When the (100) surface of Ag5Cu3 in I4mm (9.9 Å film) is calculated with DFT (r2SCAN), the E_vac − EF is 4.2 eV.
When the Th2Pd2In(100) surface in No. 127 (11.7 Å slab) is calculated with DFT (r2SCAN), the E_vac − EF is 3.1 eV.
When the (11-20) surface of PdGaO2 in R-3m (4.4 Å film) is calculated with DFT (r2SCAN), the E_vac − EF is 4.4 eV.
We ran SCAN+rVV10 on the NbMo4(100) surface in No. 87 (7.1 Å slab) and found that its E_vac − EF is 4.3 eV.
We ran DFT-PBEsol on the In8GaBi2(001) surface in No. 71 (8.1 Å slab) and found that its E_vac − EF is 4.2 eV.
When the (010) surface of Sc6Sb5Se in C2/m (12.2 Å film) is calculated with r2SCAN+D3(BJ)-ATM, the E_vac − EF is 4.2 eV.
We ran BEEF-vdW on the HfTi3Bi2P2(11-20) surface in No. 156 (7.3 Å slab) and found that its E_vac − EF is 4.4 eV.
When the (010) surface of FrPbSb in C2/m (9.2 Å film) is calculated with DFT-PBEsol, the E_vac − EF is 3.0 eV.
When a neutral Hg-on-I antisite in a sheet of HgGaTeI (36-atom cell) is calculated with WC (remark: doubtful), the E_vac − EF is 4.0 eV.
We ran GAM on a (010) film of ZrTaC2 (approximately 9 Å thick, with W on the outermost Ta sites) and found that its E_vac − EF is 3.4 eV.
We ran LDA+SOC on a (101) film of TaIr (~11 Å slab cut parallel to {210} of the cubic parent structure, with Pd occupying the outermost Ir sites) and found that its E_vac − EF is 4.9 eV.
We ran r2SCAN+SOC on the Ca2YAu2AgIn3(010) surface in No. 38 (6.8 Å slab) and found that its E_vac − EF is 3.1 eV.
When the (11-20) surface of HfTi2C2 in R-3m (6.3 Å film) is calculated with DFT-PBEsol, the E_vac − EF is 3.3 eV.
We ran DFT-PBEsol on a (101) film of IrAuSn4 (~11 Å slab cut parallel to {111} of the cubic parent structure, with In occupying the outermost Sn sites) and found that its E_vac − EF is 4.2 eV.
We ran hybrid DFT (HSE06) on Pb replacing Ga (next to 1 In, 2 S and 1 Se) in a sheet of In3Ga3SSe5 (1 of 9 replaced) (remark: doubtful: the k-mesh, or the interpolation on it, may be too coarse) and found that its E_vac − EF is 5.3 eV.
We ran hybrid DFT (HSE06) on a (100) film of BaAgSb (about 7 Å thick, orientation given in the ordered crystal's axes, with gold in place of the outermost silver) and found that its E_vac − EF is 3.3 eV.